crystal & space group & theory & remark & highest-frequency Γ mode without LO–TO splitting [1/cm] \\
\hline
Ga3AlAs3Sb & R3m & GFN1-xTB (tight binding) & without LO-TO splitting & 311 \\
PdInSb & Fmmm & DFT-r2SCAN & without LO-TO splitting & 163 \\